Computed values

- 4H-SnS2 [P63mc], sheet, 4 layers: PBE+D3(BJ) mean nearest-neighbour distance 2.580 Å, out-of-plane distance between the outermost atoms 20.50 Å, mean layer spacing 5.846 Å